Simulation summary

r2SCAN run on Ta3VRh4 in I4/mmm finished: ΔEf = -0.46 eV atom⁻¹
MACE-MPA-0 (machine-learned potential) run on ThOsH6 in R-3m, #166 finished: ΔEf = -0.46 eV atom⁻¹
PET-MAD-S 1.6 (machine-learned potential) run on Y2Zr2ZnCd3 in I4mm finished: ΔEf = -0.22 eV atom⁻¹
r2SCAN run on Os2B3 in P63/mmc, #194 finished: ΔEf = -0.27 eV atom⁻¹
rMS-RPBEl run on YRuPO in P4/nmm, #129 (remark: doubtful: it includes the strain energy of another functional's geometry) finished: ΔEf = -1.99 eV atom⁻¹
r2SCAN run on In2ZnGeN4 in I-4, #82 finished: ΔEf = -0.18 eV atom⁻¹
r2SCAN run on Cd2ZnS2Se in Imm2 finished: ΔEf = -0.84 eV atom⁻¹
HSE06 run on GaAl3P3N in Amm2, #38 finished: ΔEf = -0.58 eV atom⁻¹